| Compound | Symmetry | System | Theory | Remark | Result |
|---|---|---|---|---|---|
| MoCp2H2/H₂ thermal ALD process for Mo on Mo(321) | - | doses: 10 Pa for 2 s then 100 Pa for 10 s, with 5 s purges | a mean-field microkinetic model on rev-vdW-DF2 (worse than guessing on published processes) | this model missed its lab check; every site acts as a step edge in the model; the precursor already loosens a ligand as it lands; the model has no sink for the precursor's carbon, so any that stays limits growth; saturation is unsure, as dense layers rebuild the surface; no growth of Mo, with solid C favoured; that may be false, as this functional puts deposition too far uphill | net Mo GPC at 300 °C 0.00 atoms/nm²; net Mo GPC at 400 °C 0.016 atoms/nm² |
| ligand redistribution CrO₂Cl₂(g) + AlH₃(g) → CrH(O)₂Cl(g) + AlH₂Cl(g) | - | - | ωB97X-D3(BJ) | a species has a lower, rearranged form | S(products) − S(reactants) at 298 K and 1 bar 25.1 J/(mol K); ΣZPE(products) − ΣZPE(reactants) 3.9 kJ/mol |
| Ru(OH)(ads) + H(ads) → Ru(ads) + H₂O(ads) on Al-terminated RuAl(100) | - | - | rev-vdW-DF2 | this method puts whole depositions too far uphill | ΔE_rxn (species adsorbed separately) 0.49 eV |
| Cu2O(100) with 5.6 bridging OH per nm² (a model of copper's native oxide) | - | reaction WF6 → WF5* + F* (with one of the surface's OH pulled off it and onto the W in the product's settled form, so that the unit has no bond to the surface), 1.43 nm² cell | rev-vdW-DF2//r²SCAN+rVV10 | not checked against measurements; a product has no bond to the surface, and might desorb | reaction energy before product desorption, relative to the separated reactants, with the surface annealed -0.53 eV |
| GaP | - | magnesium on the gallium site (MgGa), q = -1, defect density 1×10²⁰ cm⁻³, without phonon-carrier scattering | PBEsol (partly with r²SCAN force constants) + T-matrix and Boltzmann transport | the same calculation in r2SCAN missed its lab check on dopants that give free carriers; the defect's scattering is probably a little low | ⟨τph-def⁻¹⟩ at 0.5 THz (IFC perturbation only) 0.012 ns⁻¹; ⟨τph-def⁻¹⟩ at 1 THz (IFC perturbation only) 0.21 ns⁻¹; ⟨τph-def⁻¹⟩ at 1.5 THz (IFC perturbation only) 1.7 ns⁻¹; ⟨τph-def⁻¹⟩ at 2 THz (IFC perturbation only) 22 ns⁻¹; ⟨τph-def⁻¹⟩ at 3 THz (IFC perturbation only) 41 ns⁻¹ |
| thermal ALD of RhSi on silicon-terminated RhSi(011) (MnP structure type, b < a < c) with RhF₆ as the precursor followed by Si₂H₆ as the co-reactant | - | doses: 10 Pa for 2 s then 100 Pa for 10 s, with 5 s purges | a mean-field microkinetic model on r²SCAN+rVV10//rev-vdW-DF2 (worse than guessing on published processes) | this model missed its lab check; some by-products' volatility is assumed; saturation is unsure, as dense layers rebuild the surface; self-limited growth; the amount may depend on the film's assumed reach | net Rh GPC at 100 °C 6.9 atoms/nm²; net Si GPC at 100 °C 9.2 atoms/nm²; net Rh GPC at 300 °C 12 atoms/nm²; net Si GPC at 300 °C 15 atoms/nm²; net Rh GPC at 400 °C 12 atoms/nm²; net Si GPC at 400 °C 16 atoms/nm² |
| 2-atom Mo cluster on hydroxylated monoclinic HfO2(-111), with 2.3 terminal OH and 2.3 bridging OH per nm² | - | lowest-energy isomer identified, without surface reaction | rev-vdW-DF2 | the same calculation in r2SCAN+rVV10 missed its lab check | −E_form per atom of the adsorbed cluster, relative to isolated adatoms (positive = stable) 1.57 eV; energy to remove one atom from the cluster as an isolated adatom 3.14 eV; energy per atom above the bulk-metal reference 3.38 eV; average binding energy per atom of the supported cluster, free-atom reference (positive = bound) 3.38 eV |
| monoclinic ZrO₂(1̄11), hydroxylated (4.5 bridging OH per nm²) | - | reaction RuCp2 → Ru(C5H5)* + C5H5* (RuCp2 = bis(cyclopentadienyl)ruthenium), lateral cell area: 1.33 nm² | r²SCAN+rVV10 | not checked against measurements | reaction energy before product desorption, relative to the separated reactants, with the surface annealed 0.45 eV |
| alpha-Al2O3 | R-3c | Ga on Al's site next to a vacancy of O, charge +2, atom: Ga with 5 O at 1.82 to 2.06 Å, part of the defect | HSE06 ΔSCF on r²SCAN geometries | such values missed their lab check, which had only other elements | Ga 2p binding energy minus that of gallium substituting for aluminum in charge state 0 1.24 eV |
| reduction [SbF(OH)₅]⁻ + 2 H⁺ + 2 e⁻ → [SbF(OH)₃]⁻ + 2 H₂O in aqueous solution | - | - | ωB97M-V/SMD//B3LYP-D4 with 12 explicit outer waters | the method's mean absolute error on like measurements is 0.19 V | standard electrode potential vs SHE 0.46 V |
| α-AlF₃(011̄2) with an added AlF₃ monomer | - | ligand transfer F* + Al(CH3)3 → CH3* + AlF(CH3)2, which hands CH3 to the added Al atom (originally bonded to 5 F), lateral cell area of 1.92 nm² | HSE06-D3(BJ)//r²SCAN+rVV10 | r2SCAN+rVV10 missed its lab check on barriers; a higher saddle may lie on the way; much of the barrier may be the way back from a partly reacted state; the barrier may be largely the molecule's release from another site | activation barrier relative to the adsorbed state 1.49 eV; ETS − E_separated reactants -0.35 eV; reverse reaction barrier with the products still adsorbed 1.99 eV; highest overall barrier between any state and a later state, with the desorption step counted 2.01 eV |
| reaction SiH* → H* + Si* on Si-terminated ZrSi2(021) (axes c < a < b) | - | - | harmonic transition-state theory on rev-vdW-DF2 | this method missed its lab check on barriers | 200 °C forward rate constant, log10(k/s⁻¹) 8.5; 300 °C forward rate constant, log10(k/s⁻¹) 9.3; 400 °C forward rate constant, log10(k/s⁻¹) 9.8; base-10 logarithm of the per-site reverse rate constant in s⁻¹ at 300 °C and unit coverages 7.2 |
| amorphous phase of In-Ga-Zn-O with 3:1:1 cation stoichiometry | - | O atom (bonded to 3 In and 1 Ga; 2.86 Å from the defect) at interstitial H (charge -1; as H on metal; nearest metals In at 1.8 Å, In at 2.2 Å, Ga at 2.6 Å, In at 2.8 Å and In at 3.4 Å) | r²SCAN | such values missed their lab check; a learned potential made the glass; usually not the lowest form at this charge; includes a lasting rearrangement of the glass | ¹⁷O quadrupolar coupling constant C_Q -3.01 MHz; EFG tensor asymmetry 0.68 |
| single Ru adatom on bare wurtzite ZnO(10-10) | - | - | r²SCAN+rVV10 | this method missed its lab check on barriers; the adatom is metastable, as it's lower once it enters or rearranges the surface; it may sink or react before it hops; functionals disagree on its spin | hopping diffusion barrier along the second easiest direction 1.023 eV |
| gaseous MoO(OEt) | - | name: ethoxooxomolybdenum | ωB97M-V//ωB97X-D3(BJ) | - | cation relaxation energy (E_relaxed − E_neutral geometry) -0.15 eV; energy change on structural relaxation of the anion after vertical electron attachment -0.06 eV |
| Ru(acac)2* → Ru(CH₃C(O)CHC(CH₂)O)(acac)* + H* on Ru(101̄1) | - | acac: acetylacetonate | harmonic transition-state theory on RPBE//rev-vdW-DF2 | - | 200 °C forward rate constant, log10(k/s⁻¹) 8.5; 300 °C forward rate constant, log10(k/s⁻¹) 9.1; 400 °C forward rate constant, log10(k/s⁻¹) 9.5; base-10 logarithm of the per-site reverse rate constant in s⁻¹ at 300 °C and unit coverages 6.0 |
| SiI₂N(CH₃)₂* dissociation into SiIN(CH₃)₂* and I* on the Si-terminated C49-TiSi₂(021) surface (a < c < b) | - | - | RPBE//rev-vdW-DF2 | not checked against measurements | ΔE_rxn (species adsorbed separately) -0.97 eV |
| non-crystalline InGaZnO₄ carrying 6.9 OH per nm² of surface | - | Cl atom (bonded to Ga of the surface) of reacted SiHCl3 (split into Cl2HSi (on O) and Cl (on Ga)), surface coverage 0.86 nm⁻² | PBEsol ΔSCF on r²SCAN+rVV10 geometries | its lab check passed, but had no case like this; one small patch, and a learned potential made the glass; the surface is metastable, as it has a lower form; other products may be lower | binding energy Eb of the chlorine 2p3/2 level with respect to the vacuum level of the surface without adsorbates (calibrated to one measured line) 203.48 eV |
| a-Si₃N₄ with 4.3 NH₂/nm² and 4.3 NH/nm² | - | reaction Ru(chd)(CO)3 → Ru(chd)(CO)2* + CO (Ru(chd)(CO)3 = tricarbonyl(1,3-cyclohexadiene)ruthenium) at a full inhibitor layer of butanal (bound by butanal → C4H8O*; 0.9 per nm²), surface cell area 1.16 nm², p = 10 Pa | transition-state theory on r²SCAN+rVV10 | not checked against measurements; an unconfirmed saddle; its edge-sharing tetrahedra may be unusually reactive; one patch of a glass that a learned potential made; the slab has a lower form; with estimated vibrations | Arrhenius activation energy referenced to the adsorbed state at 250 °C 1.58 eV; lg(A/s⁻¹) for the forward reaction of the adsorbed reactant, T = 250 °C 13.1; log10 of the surface reaction rate constant relative to the adsorbed state, k in s⁻¹, T = 250 °C -2.1; log10(k_rev/s⁻¹) at 250 °C 5.8; log10 γ (γ = reaction probability per collision) at 250 °C -13.4 |
| amorphous In-Zn-O with In:Zn = 1:1 | - | O atom (bonded to 3 In and 1 Zn at 1.95 to 2.28 Å), sample 2, generated by quenching, no defect introduced | r²SCAN with semicore states | such values missed their lab check; a learned potential made the glass | ¹⁷O quadrupolar coupling constant C_Q -2.03 MHz |
| gaseous [GaBr3]2 | - | - | PBE0-D3(BJ) | - | magnitude of the dipole moment 0.12 D; HOMO energy, E_HOMO -8.67 eV; theoretical E_gap (HOMO-LUMO) 6.05 eV; ZPE 16.2 kJ/mol; S⦵(298 K) 537 J/(mol K); harmonic frequency of the strongest IR band 269 cm-1 |
| SiBCN (amorphous, 8 at% H, model formula Si₂₈B₂₄N₅₄C₈H₁₀) | - | one N2 molecule, at the minimum-energy site of one simulation cell, centre 2.71 Å from the closest atom of the guest-free glass, closest contact N···H = 2.45 Å | rev-vdW-DF2 on r²SCAN+rVV10 geometries | not checked against measurements; the glass is a bond-switching model; for the intact gas, which may also react with the glass | incorporation energy E_inc (free-gas reference, negative means bound) -0.15 eV |
| bulk Cu | Fm-3m | etch reaction Cu(s) + HI(g) + PMe3(g) → CuI(PMe3)(g) + 0.5 H2(g) | RPBE//r²SCAN+rVV10 | only r2SCAN+rVV10 has a lab check's verdict | ΔE_overall per atom removed -0.80 eV |
| the reaction Ta(N(CH3)2)2(NH)* + H* → Ta(N(CH3)2)(NH)* + HN(CH3)2* on N-terminated ε-TaN(10-11) | - | - | rev-vdW-DF2 | the saddle is only one stage's, and another may be higher; DFT didn't follow the whole path | stretched Ta-N bond length in the TS geometry (bond breaking) 2.84 angstrom; N-H bond length in the transition state (forming bond) 1.05 angstrom; imaginary frequency of the transition state (magnitude, rigid slab) 199 cm-1; net charge on the adsorbate at the saddle point (Bader partitioning) -0.15 e; change in forward activation energy on including zero-point energy 0.08 eV |
| amorphous In-Zn-O with In:Zn = 1:3 | - | O atom (bonded to 4 In at 2.18 to 2.25 Å), sample 3, generated by quenching, no defect introduced | LAK on r²SCAN geometries | such values missed their lab check; a learned potential made the glass | ¹⁷O quadrupolar coupling constant C_Q -2.02 MHz |
| β-Ga2O3 (C2/m) with Sn on 2.5% of the Ga sites (9.5×10²⁰ cm⁻³) | - | periodic array of neutral dopants, site beside 6 O, at the undoped r2SCAN lattice, no spin-orbit coupling | LAK on r²SCAN geometries | not checked against measurements | no. of mobile electrons per dopant atom 1 |
| the reaction CHNH2* → NH2* + CH* on Ir(111) | - | - | RPBE//rev-vdW-DF2 | not checked against measurements | ΔE_rxn (species adsorbed separately) -0.25 eV |
| post-reaction complex of the gas-phase protolysis TiCl₄ + N₂H₄ → Ti(NH₂NH)Cl₃ + HCl | - | spin-zero state | ωB97M-V//ωB97X-D3(BJ) | not checked against measurements | ΔH(298 K) relative to separated reactants -17.9 kJ/mol |
| Si(111) with one H on every top Si atom after H→Br exchange of 5.2 per nm² | - | reaction H(surface) + HBr(g) → Br(surface) + H2(g), lateral cell area of 1.15 nm² | RPBE//r²SCAN+rVV10 | r2SCAN+rVV10 missed its lab check on metals | ΔEr averaged over coverage from 0 to this value -0.57 eV; avg. reaction energy, initial coverage 2.6 nm⁻², final coverage as stated -0.45 eV |
| gaseous Sn(OEt) | - | name: ethoxotin | ωB97X-D3(BJ) | - | ZPE correction 1.900 eV |
| WSi₂ | I4/mmm | (112)-oriented surface, C11b structure type, 15.7 Å slab optimized with 1×1 in-plane periodicity, bulk cut between planes spaced 0.67 Å to expose silicon on each face, silicon atom 1.98 Å deeper than the outermost atom | r²SCAN | - | outward displacement from the ideal bulk position 0.11 angstrom; displacement parallel to the surface from the ideal bulk site 0.04 angstrom; QTAIM atomic charge 0.06 e; minimum Si-W distance 2.472 angstrom |
| CoSi | P2₁3 | free-standing 1.1 nm thick (100) film, thickness: 20 atomic layers, termination on both faces: Co/Si cut 1.32 Å above the next Co/Si layer, temperature: 300 K, current direction: more conductive in-plane <100> | PBEsol on rescaled r²SCAN geometries | not checked against measurements; functionals differ widely on its moments | G_ball/W (ΔEF = -0.2 eV) 3.65 G₀/nm; G_ball/W (ΔEF = -0.1 eV) 4.53 G₀/nm; G_ball/W (ΔEF = +0.1 eV) 4.22 G₀/nm; G_ball/W (ΔEF = +0.2 eV) 5.69 G₀/nm |